Q: What does r2SCAN with spin–orbit coupling give for orthorhombic ZrInCuSe$_{2}$S in No. 63 (remark: The undoped crystal's own electrons and holes change the coefficient by 10 μV/K or more up to 10¹⁸ per cm³ at 600 K and up to 10¹⁹ at 900 K, and the second set's often at heavier doping and lower temperature too. Those values hang on the gap, and on giving electrons and holes the same relaxation time. r2SCAN usually makes a gap too narrow. HSE06 gives these bands a gap of 0.79 eV)?
A: The σ$_{a}$/τ (undoped, 300 K) is 0.00040 ×10¹⁸ per Ω m s, the σ$_{a}$/τ (undoped, 600 K) is 0.11 ×10¹⁸ per Ω m s, the σ$_{a}$/τ (undoped, 900 K) is 1.0 ×10¹⁸ per Ω m s, the b-axis electrical conductivity per relaxation time σ/τ of the undoped material at 300 K is 0.00045 ×10¹⁸ per Ω m s, the b-axis electrical conductivity per relaxation time σ/τ of the undoped material at 600 K is 0.078 ×10¹⁸ per Ω m s and the b-axis electrical conductivity per relaxation time σ/τ of the undoped material at 900 K is 0.49 ×10¹⁸ per Ω m s.

Q: What does r2SCAN with spin–orbit coupling give for ZrTi2Ni2Pd2As4 in Pm (remark: The undoped crystal's own electrons and holes change the coefficient by 10 μV/K or more up to 10²⁰ per cm³ at 300 K, up to 10²¹ at 600 K and up to 10²¹ at 900 K, and the second set's often at heavier doping and lower temperature too. Those values, of which some even have their sign reversed, hang on the overlap, and on giving electrons and holes the same relaxation time. r2SCAN can close a real gap. HSE06 gives these bands no gap)?
A: The undoped electrical conductivity over relaxation time at 300 K is 12 ×10¹⁸ per Ω m s, the undoped electrical conductivity over relaxation time at 600 K is 18 ×10¹⁸ per Ω m s and the undoped electrical conductivity over relaxation time at 900 K is 23 ×10¹⁸ per Ω m s.

Task: estimate the r2SCAN with spin–orbit coupling result for hexagonal W$_{2}$Se$_{3}$S in No. 187 (remark: The undoped crystal's own electrons and holes change the coefficient by 10 μV/K or more up to 10¹⁸ per cm³ at 600 K and up to 10¹⁹ at 900 K, and the second set's often at heavier doping and lower temperature too. Those values, of which some even have their sign reversed, hang on the gap, and on giving electrons and holes the same relaxation time. r2SCAN usually makes a gap too narrow. HSE06 gives these bands a gap of 0.77 eV).
Answer: σ$_{a}$/τ (undoped, 300 K) 9.7e-05 ×10¹⁸ per Ω m s, σ$_{a}$/τ (undoped, 600 K) 0.048 ×10¹⁸ per Ω m s and σ$_{a}$/τ (undoped, 900 K) 0.45 ×10¹⁸ per Ω m s

Task: estimate the r2SCAN with spin–orbit coupling result for monoclinic Ag$_{3}$RbS$_{2}$ in No. 12 (remark: The undoped crystal's own electrons and holes change the coefficient by 10 μV/K or more up to 10¹⁸ per cm³ at 600 K and up to 10¹⁹ at 900 K, and the second set's often at heavier doping and lower temperature too. Those values, of which some even have their sign reversed, hang on the gap, and on giving electrons and holes the same relaxation time. r2SCAN usually makes a gap too narrow. HSE06 gives these bands a gap of 1.15 eV).
Answer: σ/τ in the direction of maximum conductivity at zero doping and T = 300 K 3.7e-05 ×10¹⁸ per Ω m s, σ/τ in the direction of maximum conductivity at zero doping and T = 600 K 0.027 ×10¹⁸ per Ω m s, σ/τ in the direction of maximum conductivity at zero doping and T = 900 K 0.29 ×10¹⁸ per Ω m s, relaxation-time-normalized conductivity at 300 K (undoped, second-highest principal value) 2.3e-05 ×10¹⁸ per Ω m s, relaxation-time-normalized conductivity at 600 K (undoped, second-highest principal value) 0.018 ×10¹⁸ per Ω m s and relaxation-time-normalized conductivity at 900 K (undoped, second-highest principal value) 0.20 ×10¹⁸ per Ω m s

Task: estimate the r2SCAN with spin–orbit coupling result for monoclinic La$_{3}$SbO$_{3}$ in No. 12 (remark: The undoped crystal's own electrons and holes change the coefficient by 10 μV/K or more up to 10¹⁸ per cm³ at 900 K, and the second set's often at heavier doping and lower temperature too. Those values hang on the gap, and on giving electrons and holes the same relaxation time. r2SCAN usually makes a gap too narrow. HSE06 gives these bands a gap of 1.26 eV).
Answer: undoped electrical conductivity over relaxation time at 600 K 0.0015 ×10¹⁸ per Ω m s and undoped electrical conductivity over relaxation time at 900 K 0.062 ×10¹⁸ per Ω m s

Task: estimate the r2SCAN with spin–orbit coupling result for monoclinic Ag$_{3}$GeF$_{7}$ in No. 8 (remark: The undoped crystal's own electrons and holes change the coefficient by 10 μV/K or more up to 10¹⁹ per cm³ at 900 K, and the second set's often at heavier doping and lower temperature too. Those values hang on the gap, and on giving electrons and holes the same relaxation time. r2SCAN usually makes a gap too narrow. HSE06 gives these bands a gap of 2.51 eV; The holes are so heavy that they may hop rather than move in bands, which the calculation assumes).
Answer: σ/τ in the direction of maximum conductivity at zero doping and T = 900 K 0.010 ×10¹⁸ per Ω m s, relaxation-time-normalized conductivity at 900 K (undoped, second-highest principal value) 0.0093 ×10¹⁸ per Ω m s and undoped σ/τ along the least conducting axis at 900 K 0.0086 ×10¹⁸ per Ω m s

Q: What does r2SCAN with spin–orbit coupling give for monoclinic In$_{2}$Cu$_{2}$TeS$_{3}$ in No. 5 (remark: The undoped crystal's own electrons and holes change the coefficient by 10 μV/K or more up to 10¹⁹ per cm³ at 600 K and up to 10²⁰ at 900 K, and the second set's often at heavier doping and lower temperature too. Those values, of which some even have their sign reversed, hang on the gap, and on giving electrons and holes the same relaxation time. r2SCAN usually makes a gap too narrow. HSE06 gives these bands a gap of 1.01 eV)?
A: The σ/τ in the direction of maximum conductivity at zero doping and T = 300 K is 0.0033 ×10¹⁸ per Ω m s, the σ/τ in the direction of maximum conductivity at zero doping and T = 600 K is 0.21 ×10¹⁸ per Ω m s, the σ/τ in the direction of maximum conductivity at zero doping and T = 900 K is 1.0 ×10¹⁸ per Ω m s, the relaxation-time-normalized conductivity at 300 K (undoped, second-highest principal value) is 0.0030 ×10¹⁸ per Ω m s, the relaxation-time-normalized conductivity at 600 K (undoped, second-highest principal value) is 0.20 ×10¹⁸ per Ω m s and the relaxation-time-normalized conductivity at 900 K (undoped, second-highest principal value) is 0.93 ×10¹⁸ per Ω m s.

Task: estimate the r2SCAN with spin–orbit coupling result for hexagonal aluminum monotelluride (AlTe) in No. 194 (remark: The undoped crystal's own electrons and holes change the coefficient by 10 μV/K or more up to 10¹⁸ per cm³ at 900 K, and the second set's often at heavier doping and lower temperature too. Those values hang on the gap, and on giving electrons and holes the same relaxation time. r2SCAN usually makes a gap too narrow. HSE06 gives these bands a gap of 1.38 eV).
Answer: undoped electrical conductivity over relaxation time at 600 K 0.00026 ×10¹⁸ per Ω m s and undoped electrical conductivity over relaxation time at 900 K 0.015 ×10¹⁸ per Ω m s

Task: estimate the r2SCAN with spin–orbit coupling result for tetragonal Ag$_{5}$PO$_{4}$Se in No. 129 (remark: The undoped crystal's own electrons and holes change the coefficient by 10 μV/K or more up to 10¹⁸ per cm³ at 600 K and up to 10¹⁹ at 900 K, and the second set's often at heavier doping and lower temperature too. Those values hang on the gap, and on giving electrons and holes the same relaxation time. r2SCAN usually makes a gap too narrow. HSE06 gives these bands a gap of 1.34 eV).
Answer: undoped electrical conductivity over relaxation time at 600 K 0.016 ×10¹⁸ per Ω m s and undoped electrical conductivity over relaxation time at 900 K 0.21 ×10¹⁸ per Ω m s

Q: What does HSE06 with spin–orbit coupling give for monoclinic niobium oxide diiodide (NbOI$_{2}$) in No. 5?
A: The undoped electrical conductivity over relaxation time at 900 K is 0.00058 ×10¹⁸ per Ω m s.

Q: What does r2SCAN with spin–orbit coupling give for orthorhombic ScBi$_{3}$O$_{7}$ in No. 20 (remark: The undoped crystal's own electrons and holes change the coefficient by 10 μV/K or more up to 10²⁰ per cm³ at 300 K, up to 10²¹ at 600 K and up to 10²¹ at 900 K, and the second set's often at heavier doping and lower temperature too. Those values, of which some even have their sign reversed, hang on the overlap, and on giving electrons and holes the same relaxation time. r2SCAN can close a real gap. HSE06 gives these bands a gap of 0.12 eV)?
A: The σ$_{a}$/τ (undoped, 300 K) is 12 ×10¹⁸ per Ω m s, the σ$_{a}$/τ (undoped, 600 K) is 20 ×10¹⁸ per Ω m s, the σ$_{a}$/τ (undoped, 900 K) is 29 ×10¹⁸ per Ω m s, the b-axis electrical conductivity per relaxation time σ/τ of the undoped material at 300 K is 3.8 ×10¹⁸ per Ω m s, the b-axis electrical conductivity per relaxation time σ/τ of the undoped material at 600 K is 6.2 ×10¹⁸ per Ω m s and the b-axis electrical conductivity per relaxation time σ/τ of the undoped material at 900 K is 8.4 ×10¹⁸ per Ω m s.

Task: estimate the r2SCAN with spin–orbit coupling result for SiAsS3 in C2/m.
Answer: undoped electrical conductivity over relaxation time at 900 K 8e-05 ×10¹⁸ per Ω m s

Task: estimate the r2SCAN with spin–orbit coupling result for rhombohedral GaInO$_{2}$ in No. 166 (remark: The undoped crystal's own electrons and holes change the coefficient by 10 μV/K or more up to 10¹⁹ per cm³ at 300 K, up to 10²⁰ at 600 K and up to 10²⁰ at 900 K, and the second set's often at heavier doping and lower temperature too. Those values hang on the overlap, and on giving electrons and holes the same relaxation time. r2SCAN can close a real gap. HSE06 gives these bands a gap of 0.05 eV).
Answer: undoped electrical conductivity over relaxation time at 300 K 16 ×10¹⁸ per Ω m s, undoped electrical conductivity over relaxation time at 600 K 22 ×10¹⁸ per Ω m s and undoped electrical conductivity over relaxation time at 900 K 29 ×10¹⁸ per Ω m s

Task: estimate the HSE06 with spin–orbit coupling result for hexagonal GaBaAsO in No. 186.
Answer: undoped electrical conductivity over relaxation time at 900 K 0.00029 ×10¹⁸ per Ω m s

Q: What does r2SCAN with spin–orbit coupling give for monoclinic lead sesquioxide (Pb$_{2}$O$_{3}$) in No. 14 (remark: The undoped crystal's own electrons and holes change the coefficient by 10 μV/K or more up to 10¹⁸ per cm³ at 900 K, and the second set's often at heavier doping and lower temperature too. Those values hang on the gap, and on giving electrons and holes the same relaxation time. r2SCAN usually makes a gap too narrow. HSE06 gives these bands a gap of 1.97 eV)?
A: The σ/τ in the direction of maximum conductivity at zero doping and T = 900 K is 0.0043 ×10¹⁸ per Ω m s, the relaxation-time-normalized conductivity at 900 K (undoped, second-highest principal value) is 0.0025 ×10¹⁸ per Ω m s and the undoped σ/τ along the least conducting axis at 900 K is 0.0015 ×10¹⁸ per Ω m s.

Task: estimate the r2SCAN with spin–orbit coupling result for orthorhombic AgNa$_{2}$Sb in No. 63 (remark: The undoped crystal's own electrons and holes change the coefficient by 10 μV/K or more up to 10¹⁸ per cm³ at 900 K, and the second set's often at heavier doping and lower temperature too. Those values hang on the gap, and on giving electrons and holes the same relaxation time. r2SCAN usually makes a gap too narrow. HSE06 gives these bands a gap of 0.99 eV).
Answer: undoped electrical conductivity over relaxation time at 600 K 0.0016 ×10¹⁸ per Ω m s and undoped electrical conductivity over relaxation time at 900 K 0.053 ×10¹⁸ per Ω m s